[BSE on r²SCAN] Cd3(PO4)2 in P21/c: O K-edge linear dichroism = 2.27 Mb, redshift of the first oxygen K-edge peak from the conduction band onset by the Bethe-Salpeter equation = -0.3 eV